Simulation summary

Crystal & System & Method & Remark & Initial-state contribution to the Cu 2p core-level shift relative to the perfect crystal [eV] \\
\hline
cuprite (cuprous oxide) & vacancy-Zn pair ($\mathrm{V_{O}}$–$\mathrm{Zn_{Cu}}$), charge -1, atom: Cu with 1 O at 1.94 Å, 2 Cu at 2.34 to 2.38 Å and 1 Zn at 2.58 Å, 1.5 Å from the defect & r²SCAN ΔSCF & such values missed their lab check, which had only other elements & -0.41 \\